Simulation summary

When Mn₃Pd₂ in Cmcm, orthorhombic is calculated with r²SCAN+rVV10, the compression modulus is 126 GPa. We ran r2SCAN meta-GGA on NiPt in Pm and found that its compression modulus is 223 GPa. When Mg₁₄SnTe₁₆ in Cm, monoclinic is calculated with r²SCAN+rVV10, the compression modulus is 32 GPa. When ordered CdGe₀.₂₅Si₀.₇₅Sb₀.₂₅As₁.₇₅ in P1, triclinic is calculated with r²SCAN+rVV10, the compression modulus is 66 GPa. We ran DFT (PBEsol) on Ba₄CaGe₂ in C2/c, monoclinic and found that its compression modulus is 17 GPa. When NiCoCrNbO6 in Pna21 is calculated with r²SCAN+rVV10, the compression modulus is 178 GPa. When Ca4P2S in Cmmm is calculated with r2SCAN meta-GGA, the compression modulus is 41 GPa. When CaHf₂ZrN₄ in P2₁/m, monoclinic is calculated with r2SCAN meta-GGA, the compression modulus is 218 GPa. When Sc5Ir4Ga in Cmmm is calculated with r2SCAN meta-GGA, the compression modulus is 157 GPa. When Mo₂MnC₂ in Cmcm, orthorhombic is calculated with r2SCAN meta-GGA, the compression modulus is 275 GPa. We ran r2SCAN meta-GGA on Rh in P6₃/mmc, hexagonal and found that its compression modulus is 283 GPa. Measurements on Rh (fcc, Fm-3m) find a bulk modulus of 270 GPa (293 K, adiabatic). When Sc₂CS in R-3m, rhombohedral is calculated with r2SCAN meta-GGA, the compression modulus is 132 GPa. When Ta₂Fe₃AlSb in R3m, rhombohedral is calculated with r2SCAN meta-GGA, the compression modulus is 205 GPa. We ran r2SCAN meta-GGA on CrHf₂N₄ in R3m, rhombohedral and found that its compression modulus is 211 GPa. We ran r2SCAN meta-GGA on Co₃Zn₄ in P-3m1, trigonal and found that its compression modulus is 131 GPa. We ran r²SCAN+U on Ca₄NiCo₃Si₈O₂₄ in P1, triclinic and found that its compression modulus is 120 GPa.